DFT results

Q: What does r2SCAN on r2SCAN+rVV10 geometries give for a surface Al atom (bonded to 9 Al, and to O of the adsorbate; level with the adsorbate-free surface's top heavy atom; one of 2 alike) beside reacted Mo(CO)6 (split into C6MoO5 (on Al) and O (on Al)) on bare Al(111) (coverage 0.91 per nm²) (remark: other products may be lower)?
A: The Bader charge of Al (ground state) is 0.71 e and the Bader charge of Al (with the core hole, counting its charge) is -0.52 e.

Task: estimate the r2SCAN on r2SCAN+rVV10 geometries result for a surface Al atom (bonded to 4 O, and to O of the adsorbate; 1.6 Å below the adsorbate-free surface's top heavy atom) beside intact adsorbed MeOH on α-Al$_2$O$_3$(0001) after hydroxylation, with 5.1 OH/nm² in terminal and 5.1 OH/nm² in bridging positions (coverage 0.73 × 10¹⁴ cm⁻²) (remark: a bond of the surface opens).
Answer: Bader charge of Al (ground state) 2.50 e and Bader charge of Al (with the core hole, counting its charge) 2.97 e